Formula & Symmetry & Case & Method & Remark & Harmonic average of the effective mass of holes over crystal directions [m0] \\
\hline
Cr2F8LiNa & Immm & +2.4% biaxial strain in the (100) plane, other dimensions held & GGA-PBEsol & doubtful & 6.234 \\
cubic barium titanate & Pm-3m & - & GGA-PBE & doubtful & 1.174 \\